Simulation summary

HSE06 run on Y₂La₄O₉ [Cm], neutral missing oxygen atom (V_O) (site 9 of 9), supercell size: 30 atoms finished: average outward relaxation of the first-neighbor shell around the defect = 0.016 Å, largest atomic shift in the host crystal = 0.085 Å
LC-ωPBE run on Sn₂Hf₃S₇Se₃ [P3m1], tellurium at the selenium position (Te_Se) (site 1 of 3), 1/9 substitution finished: calculated largest Eg near the Fermi energy = 5.200 eV, calculated E_LUMO − E_HOMO = 5.200 eV
r2SCAN run on Zn₃MgCd₄S₂Te₆ [Cm] finished: directionally averaged hole effective mass (harmonic mean) = 0.307 m0, enthalpy of mixing ΔH_mix from the P3m1 end members Cd₂Zn₂STe₃ and Cd₂Mg₂STe₃ = -21.44 meV/atom
TASK run on BiSb₃S₂Te₄ [Pm], freestanding sheet, 2 layers thick (remark: doubtful) finished: electron affinity (EA) = 3.71 eV
HSE06 run on ordered InP₀.₅As₀.₅ [Pmc2₁] finished: directionally averaged hole effective mass (harmonic mean) = 0.170 m0
HISS+SOC run on Hf2PtGa2 [C2/m], (100) surface, 9.0 Å film (remark: doubtful: it includes the strain energy of another functional's geometry) finished: surface energy σ = 2.14 J m⁻²
r2SCAN run on Mo₄V [C2/m], (100)-oriented surface, 18.9 Å thick film finished: mean nearest-neighbour distance = 2.596 Å, slab thickness d between the centres of the outermost atoms = 17.34 Å, minimum atomic pair distance r_min = 2.425 Å
HSE06 run on Mo₄TaTi [Cmmm], (100)-oriented surface, 4.4 Å thick film finished: calculated band gap Eg = 0.00 eV
r2SCAN run on CrMoTa₂N₄ [P6̄m2] finished: a = 2.844 Å, c lattice constant = 11.30 Å, density = 11.87 g/cm^3, mean nearest-neighbour distance = 2.133 Å, minimum atomic pair distance r_min = 2.067 Å
PBEsol run on L12 Pd₃Fe [Pm3̄m] finished: mean density of states in a window of roughly ±0.4 eV centred on EF = 1.028 states/eV per atom, degree of spin polarisation around EF = -49.32 %, maximum local spin moment = 3.329 μB [experiment: ordered moment = 2.7 μB (Cu3Au type, for Fe)]
r2SCAN run on Sn₂Pb₂S₃Se [R3̄m], (101̄0)-oriented surface, 4.8 Å thick film finished: surface energy σ = 0.21 J m⁻²
r2SCAN run on NbTa₄Se₄ [I4/m] finished: density = 11.25 g/cm^3, mean nearest-neighbour distance = 2.641 Å, a = 9.902 Å, c lattice constant = 3.410 Å, average bond length from Nb to its 7 closest atoms = 2.879 Å, average bond length from Ta to its 7 closest atoms = 2.722 Å